## 4H-SiC (space group P63mc), Sc on Si's site next to Si on C's site, 4H polytype, charge +3, Cs symmetry, local vibrational mode: the 2nd highest of 3, mostly of atoms other than the defect's Si, in a phonon gap
r²SCAN results
remark: its lab check passed, but had no case like this
harm. freq.: 696 cm⁻¹

## monoclinic HfO2 (space group P2_1/c, No. 14), pair made of Hf-site Ti and an O vacancy, on the O site with 4 Hf neighbours at a mean 2.20 Å, net spin 1 μB at charge -1 and 2 μB at charge -2
HISS results
remark: the host also self-traps holes; such values missed their lab check
free-to-bound emission linewidth at 0 K (hole capture in charge state -2): 0.53 eV

## the reaction Ni(tmeda)Cl2* → NiCl2* + tmeda* on Ni/Si-terminated NiSi(111) precovered with 2.6 N(CH3)2 per nm², 1.54 nm² cell, tmeda: tetramethylethylenediamine
rev-vdW-DF2 results
remark: this method missed its lab check on clean surfaces' barriers; the path may rise further; any barrier to entering the layer is left out; only an estimate, as no saddle converged
transition-state energy relative to the gas-phase reactant: -0.73 eV

## (01-12) surface of InF3, reaction In(OiPr)3* → In vacancy + In(OiPr)3(g) at a top In atom (originally bonded to 6 F), 1.17 nm² cell
RPBE//r2SCAN+rVV10 results
remark: not checked against measurements; a state may be metastable
E_des(etch product): 1.66 eV

## gas-phase reaction TiCl(OMe)3 → Ti(OMe)3 + Cl
PBE0-D3(BJ) results
reaction entropy ΔS_r (298 K, 1 bar): 152 J/(mol K)

## COOH(ads) on Mo(110) with an initial acetylacetonate coverage of 2.3 per nm², 1.75 nm² cell, acac: acetylacetonate
rev-vdW-DF2 results
remark: the layer has a lower arrangement that the search missed
shortest O–Mo bond length between adsorbate and surface: 2.19 angstrom
shortest C–Mo bond length between adsorbate and surface: 2.10 angstrom
maximum O–C bond distance in the adsorbate: 1.35 angstrom
length of the O–H bond in the adsorbed state: 0.98 angstrom

## orthorhombic (Pca2_1) Hf0.5Zr0.5O2(001) ferroelectric capacitor with Ta-terminated TaN(111) electrodes at zero bias, 8 cation planes thick, ordered alloy, rock-salt TaN strained to fit the film, abrupt single-domain model, polarization counted from cubic fluorite, with 1/2 F added for each outermost cation at its top interface, at the top electrode
r2SCAN+rVV10 results
remark: this method missed its lab check; an electrode reconstructed; includes any change in the interface's bonding
n-type Schottky barrier for P away from the electrode relative to P toward it: 0.57 eV
effective screening length λ_eff: 0.045 angstrom

## amorphous SiO2/amorphous InGaZnO4 heterostructure, Si atom (bonded to 1 F at 1.57 Å and 3 O at 1.60 to 1.61 Å; bonded to the added F; 5.6 Å into the amorphous SiO2 from the other interface) at an O vacancy with added F (charge +1; 5.7 Å into the amorphous SiO2 from the interface) in a stack
r2SCAN ΔSCF on HSE06 geometries results
remark: atoms' shifts narrowly missed their lab check; one small model of the interface; the frozen core made Si's shifts 12% too large in test molecules
ΔBE(Si 2p) vs. the interior mean of defect-free amorphous SiO2: 0.38 eV

## hydroxylated α-Al2O3(0001) with 15.3 bridging OH/nm², reaction (O)2AlMe* + H2O → (O)2Al(OH)* + CH4 (co-reactant's ligand exchange; following O-H* + AlMe3 → O-AlMe2* + CH4 and then O-H* + O-AlMe2* → (O)2AlMe* + CH4; the grafted Al is bonded to two O and one OH of the surface), 1.37 nm² cell
transition-state theory on r2SCAN+rVV10 results
remark: this method missed its lab check on barriers
log10 r (r in s⁻¹ per free site), from the gas phase at 1 Torr and 100 °C: -3.8
log10 r (r in s⁻¹ per free site), from the gas phase at 1 Torr and 200 °C: -2.6
log10 r (r in s⁻¹ per free site), from the gas phase at 1 Torr and 300 °C: -1.9
log10 r (r in s⁻¹ per free site), from the gas phase at 1 Torr and 400 °C: -1.3
log k (base 10, s⁻¹) referenced to the adsorbed state, T = 100 °C: -1.8
log k (base 10, s⁻¹) referenced to the adsorbed state, T = 200 °C: 1.1

## Si substituting for Ga near the Si3N4/GaN interfaces on both polar faces, 0.8 Å into the GaN from interface 1, the Ga face, (0001), of GaN against Si3N4
r²SCAN results
remark: one site in one model; one charge is only metastable; the same calculation in HSE06 missed its lab check
Fermi level position above the GaN VBM where the stable charge state changes between +1 and 0: 2.99 eV
Fermi level position above the GaN VBM where the stable charge state changes between 0 and -1: 3.16 eV

## OsAl (space group Pm-3m), free-standing 0.78 nm thick (111) film, 9 atomic layers, both faces Al-terminated, 300 K, current along [10-1]
PBEsol + non-self-consistent spin-orbit coupling on rescaled r2SCAN geometries results
remark: not checked against measurements
conductance per unit width in the ballistic limit: 7.46 G₀/nm
Sharvin conductance per unit area: 0.743 ×10¹⁵ S/m²
bulk-normalized ballistic conductance per area: 0.594
electrical conductivity normalized to the bulk value for the same constant relaxation time: 0.293

## reaction Ru(acac)2(CO)2* + O* → Ru(acac)(CO)2* + CH3C(O)2CHC(CH3)O* on Ru(0001) precovered with 5.0 O per nm², 1.59 nm² cell, acac: acetylacetonate
r2SCAN+rVV10//rev-vdW-DF2 results
remark: the same calculation in rev-vdW-DF2 missed its lab check on clean surfaces' barriers; a lower path, on which other bonds change too, may exist; only an estimate, as no saddle converged; the clean surface's cell may differ in width; the clean surface's value is doubtful
transition-state destabilisation relative to the clean surface, both energies referenced to the gas (positive = less stable): 1.22 eV

## monoclinic ZrO2 (space group P2_1/c, No. 14), Zr-site Ga, charge +2, spin 3/2, about C1 symmetry, nucleus: O with 3 Zr at 2.18 to 2.24 Å, 2.62 Å from the atom with the most spin
HSE results
remark: a lower, rearranged state exists
integrated p spin density inside the atomic PAW sphere: 0.656 electrons

## aqueous cleavage of the Si-O bond of Si(OH)3-OGe(OH)3 (a cluster model of SiGe's oxide) by HF2⁻ with NH4⁺, 3 further explicit waters, etchant at 1 mol/L, its parts already together, associative path
ωB97M-V/SMD//B3LYP-D4 results
remark: this method missed its lab check; the change with temperature is unreliable
effective activation Gibbs energy at 80 °C (maximum rise above the lowest preceding minimum, reactants included): 55.1 kJ/mol
log10 of the pseudo-first-order Eyring rate constant per bond in s⁻¹ at 80 °C and 1 mol/L preassociated etchant: 4.7

## amorphous In-Ga-Zn oxide (In:Ga:Zn = 2:3:1), O atom (bonded to 1 In, 1 Ga and 2 Zn; 2.87 Å from the defect) at an O vacancy holding two H (charge +2; as one H on metal and a hydroxyl; the missing O was bonded to 1 In and 2 Ga; nearest metals Ga at 1.9 Å, In at 2.1 Å, Ga at 2.5 Å, In at 3.1 Å and Ga at 3.5 Å)
r²SCAN results
remark: not checked against measurements; a learned potential made the glass; without the cell's charged background, about 0.2 eV higher per unit of positive charge; with the core hole its sign may differ
initial-state O 1s core-level binding energy shift relative to the O average in the defect-free film: -0.34 eV
initial-state chemical shift of the O 1s XPS binding energy from the same atom's defect-free value: 0.00 eV

## zincblende GaP (space group F-43m, No. 216), Ag interstitial
DD-RSH-CAM results
remark: this charge state isn't settled
closest silver–phosphorus distance, charge state +1: 2.46 angstrom
closest silver–phosphorus distance, charge state -1: 2.30 angstrom

## amorphous gallium-zinc oxide (1:5 Ga:Zn), Zn atom (bonded to 4 O; 2.89 Å from the defect) at interstitial H (charge -1; as a hydroxyl; nearest metals Ga at 2.2 Å, Ga at 2.5 Å, Zn at 2.6 Å, Zn at 2.6 Å and Zn at 2.9 Å)
r²SCAN results
remark: such values missed their lab check; a learned potential made the glass; it may ionize in a larger cell; metals trap two of the electrons, and in HSE06 such forms are almost never as stable as charge +1
⁶⁷Zn C_Q: -20.6 MHz
quadrupolar asymmetry parameter η_Q: 0.64

## gaseous Mo(acac)3⁺, triplet, cation of: tris(acetylacetonato)molybdenum
r2SCAN-D4//ωB97X-D3(BJ) results
remark: the singlet is spin-contaminated, so the true gap is probably about twice this
electronic energy of the singlet state with respect to the triplet state: 0.27 eV

## antipolar orthorhombic (Pbca) Hf0.5Zr0.5O2 co-doped with 6.25 cat.% Al and 6.25 cat.% Ta, clamped to the polar phase's (001) plane at -2% biaxial strain, in its own lowest orientation, one quasi-random Hf14Zr14Al2Ta2O64 cell
DFT-LDA results
remark: not checked against measurements
shortest axis of the pseudocubic unit cell: 4.859 angstrom
intermediate pseudocubic lattice constant: 5.089 angstrom
maximum pseudocubic lattice parameter: 5.163 angstrom

## polar orthorhombic HfO2 (space group 29) with cation-site Sr at 6.25% and compensating O vacancies on 3.12% of the O sublattice, (111) film at +2% biaxial strain, one quasi-random Hf30Sr2O62 cell, uniform polarization reversal with the polar and spacer layers swapping roles
GGA-PBEsol results
remark: the same calculation in r2SCAN+rVV10 missed its lab check; the polar phase is strongly distorted; real films switch at far lower fields
forward intrinsic coercive field (maximum-slope estimate from the switching path): 6.5 MV/cm
homogeneous-switching coercive field from the path's steepest slope, backward: 6.5 MV/cm

## hexagonal La2O3 (space group P-3m1), vanadium (V, which isn't a vacancy) on La's site, charge 0, spin 1, about C3v symmetry, nucleus: La with 7 O at 2.34 to 2.73 Å, 3.39 Å from the atom with the most spin, mean of 3 alike
DD-PBE0 on HSE06 geometries results
remark: hardly checked against measurements for such a metal; the isotropic part lacks core polarization
¹³⁹La Fermi contact hyperfine coupling: 12.5 MHz
anisotropic HF constant b of ¹³⁹La (defined by A∥ = a + 2b): 0.45 MHz

## zinc-blende ZnS (space group F-43m), vacancy of S, charge -2, atom: S with 4 Zn at 2.32 to 2.73 Å, 3.6 Å from the defect
HSE06 ΔSCF on r2SCAN geometries results
remark: such values missed their lab check, which had only other elements
S 2p core-level binding energy shift from the defect-free crystal: -0.97 eV

## O vacancy near the a-Al2O3/monolayer-WSe2 interface, 4.8 Å into the amorphous Al2O3 from interface 1, at a site bonded to 3 Al, Fermi level at the VBM of monolayer WSe2, against O2 molecules
r2SCAN+rVV10 results
remark: one site in one model; not checked against measurements
E^f (q = +1): 6.67 eV
E^f (q = 0): 7.01 eV

## zincblende CdS, S-site Se, with the pure elements as reservoirs
HSE results
remark: not checked against measurements
E_form (E_F at midgap): 0.08 eV
lowest-formation-energy charge state at midgap: 0.00 e
formation energy at the VBM for charge state 0: 0.08 eV